Simulation summary

We ran r²SCAN+rVV10 on Bi2SbAs [R-3m] and found that its calculated electronic band gap Eg with SOC included is 0.00 eV.

We ran r²SCAN+rVV10 on MnPu2Te6Tl3 [C2/m, No. 12] and found that its calculated electronic band gap Eg with SOC included is 0.00 eV.

We ran DFT-HSE06 on P3Pt7ScY2 [I-4m2, No. 119] and found that its calculated electronic band gap Eg with SOC included is 0.00 eV.

We ran DFT-r2SCAN on SrRh6Bi4 [P-6m2] and found that its calculated electronic band gap Eg with SOC included is 0.00 eV.